First-principles data

BLYP gives the (100) surface of KNaMoO2F4 (space group P4/nmm) (12.0 Å film) (remark: doubtful: it includes the strain energy of another functional's geometry) a surface energy of 0.18 J/m².
rev-vdW-DF2 gives the (101) surface of RuPt5 (space group P4/mmm) (8.0 Å film) (remark: doubtful: it includes the strain energy of another functional's geometry) a surface energy of 2.37 J/m².